DFT results

GaInNi2Fe4 (#115) by MACE-MPA-0 (machine-learned potential) → lowest optical phonon at the zone centre (negative if imaginary) 83.80 cm⁻¹
Ba2Ag4InSn3 (P-4m2) by DFT (PBEsol) → lowest optical phonon at the zone centre (negative if imaginary) 18.85 cm⁻¹